{"compound": "reaction Si3H8* + F* → SiH3SiH2SiH2* + HF* on Si-terminated PtSi(011) (axes b < a < c) precovered with 5.1 F per nm²", "system": "periodic surface cell of 1.58 square nanometres", "method": "RPBE//rev-vdW-DF2", "remark": "it may split as it lands; the surface itself rearranges", "barrier height from the separately adsorbed reactants [eV]": 2.12}
{"compound": "reaction Rh(EtCp)(chd)* + H* → Rh(chd)* + EtCpH* on Rh(211)", "system": "EtCpH: 1-ethylcyclopentadiene, chd: 1,3-cyclohexadiene", "method": "r²SCAN+rVV10//rev-vdW-DF2", "remark": "the same calculation in rev-vdW-DF2 missed its lab check; an adsorbate's ring lies on the surface, and has nearly left its metal; the path may rise further; only an estimate, as no saddle converged; the slab's lower magnetic state isn't used", "barrier height from the separately adsorbed reactants [eV]": 3.00}
{"compound": "reaction Pt(CH3)3(Cp)* + O* → Pt(CH2)(CH3)2(Cp)* + OH* on Pt(111)", "method": "rev-vdW-DF2", "remark": "this method missed its lab check", "barrier height from the separately adsorbed reactants [eV]": 1.30}
{"compound": "the reaction Mo((CH3)3CN)2Cl* + Al(CH3)3Cl* → Mo((CH3)3CN)2(CH3)Cl* + Al(CH3)2Cl* on Mo(110)", "method": "rev-vdW-DF2", "remark": "this method missed its lab check; a pose with a barely broken bond is lower; the path may rise further; a lower minimum lies just before the saddle; only an estimate, as no saddle converged; further bonds break past the saddle", "barrier height from the separately adsorbed reactants [eV]": 0.40}